| crystal | space group | system | theory | remark | result |
|---|---|---|---|---|---|
| Ge7SSe2Te4 | Cm | Bi atom occupying a Te lattice site (Bi_Te) (site 2 of 4), 1 in 12 | PBEsol | doubtful: it relaxed to a cell whose proportions differ from the given one's by over 8% | substitutional energy 1.1 eV |
| ZrSeTe | C2/m | - | rev-vdW-DF2 | - | density of states within about 0.2 eV of the Fermi energy 0.175 states/eV per atom |
| ZrAg2In | Fm-3m | - | r2SCAN+SOC | - | formation energy from the elements -0.2 eV per atom |
| Al3In2P3Sb2 | Imm2 | - | PBEsol+D3(BJ) | doubtful: it includes the strain energy of another functional's geometry | In5P3Sb2–Al5P3Sb2 mixing energy (Imm2 endmembers as reference) 4.855 meV atom⁻¹ |
| KLiTiCrSe4 | P2/m | - | r2SCAN | - | lattice parameter a 6.601 Å; unit-cell edge length b 3.800 Å; lattice parameter c 7.304 Å; crystal density 4.389 g/cm^3; mean nearest-neighbor separation 2.683 Å; average distance d_avg from K to the 6 nearest atoms 3.074 Å |
| Ta4TiC5 | R-3m | Hf substituting for Ta (site 2 of 2), 1 in 16 | HSE06 | - | density of states within about 0.4 eV of the Fermi energy 0.252 states/eV per atom |
| CoCuAl | P21/m | - | PBEsol | - | polycrystalline longitudinal sound velocity 5.595 km s⁻¹; speed of sound (shear waves, polycrystal) 2.539 km s⁻¹; Debye temperature derived from elastic moduli 372.4 K |
| K2MgC2O6 | R-3m | neutral C vacancy (V_C), 44-atom cell, from the pure elements | r2SCAN+D4 | - | E_f 10.4 eV |
| LiReO3 | R3c | neutral Re-on-Li antisite, 40-atom cell, from the pure elements | PBEsol | - | E_f 4.2 eV |
| Pb4SSe2Te | P-1 | neutral S vacancy (V_S), 32-atom cell, from the pure elements | PBEsol | doubtful | E_f 2.1 eV |
| (11-20)-oriented Ti2Ir3Sn2 surface | R3m | 6.6 Å film | HSE06 | - | density of states within about 0.2 eV of the Fermi energy 0.275 states/eV per atom |
| W3Rh5 | Amm2 | - | PBEsol | - | density of states within about 0.4 eV of the Fermi energy 0.746 states/eV per atom |
| (11-20)-oriented CsY2TlSe4 surface | P-6m2 | 8.3 Å film | optPBE-vdW | - | electron affinity χ 2.6 eV |
| (110)-oriented MgFeIr2 surface | Fm-3m | 6.4 Å film | HSE06 | doubtful | work function Φ 4.3 eV |
| ordered Mg0.5Hg0.5S | P1 | Zn atom occupying a Mg lattice site (Zn_Mg) (site 1 of 2), 1 in 8 | HSE06 | - | calculated largest eigenvalue gap in the neighborhood of the Fermi level 1.987 eV; calculated HOMO-LUMO energy gap ΔE_HL 1.987 eV |
| (010)-oriented K2PbSeTe surface | P21/m | 13.5 Å film | HSE06 | - | calculated band gap 1.8 eV |
| Na2Li2RuO4 | C2/m | Pt atom occupying a Li lattice site (Pt_Li), 1 in 6 | LDA | not the ground state; doubtful: the moment doesn't fit the electron count, so bands are partly filled on this k-mesh | net magnetic moment of the simulation cell (spin only) 6.705 μB; largest local spin magnetic moment μ_spin 1.434 μB |
| Pb2Sn2STe3 | C2/m | - | PBEsol | - | volume per atom 30 A^3/atom |
| (10-10)-oriented Ag3In surface | P63/mmc | 10.2 Å film | WC | doubtful | density of states within about 0.2 eV of the Fermi energy 0.321 states/eV per atom |
| Mg3SSe2 | Immm | (100) surface, 9.5 Å film | PBEsol | - | calculated smallest valence-to-conduction band gap at the same k-point 0.976 eV |
| LaCrP2O8 | P-3 | neutral Cr antisite on the P site (Cr_P), 36-atom cell | PBEsol | - | net magnetic moment of the simulation cell (spin only) 10 μB; largest local spin magnetic moment μ_spin 2.407 μB |
| (110)-oriented Ag2SiAs2 surface | I-42d | 14.4 Å film | HSE06 | - | electron affinity χ 3.8 eV |
| K2Mo3As3 | P-6m2 | Ta atom occupying a Mo lattice site (Ta_Mo) (site 2 of 2), 1 in 12 | HSE06 | doubtful: the cell isn't fully relaxed | density of states within about 0.4 eV of the Fermi energy 0.269 states/eV per atom |
| TiV2NbO8 | Pm | F substituting for O (site 4 of 8), 1 in 16 | HSE06 | - | net magnetic moment of the simulation cell (spin only) 7 μB; largest local spin magnetic moment μ_spin 1.320 μB |